Simulation summary

| Compound | Space group | Case | Theory | Work function [eV] |
|---|---|---|---|---|
| orthorhombic NiPrH3 | Cmcm | (010) slab, spin-paired calculation | DFT-r2SCAN | 3.31 |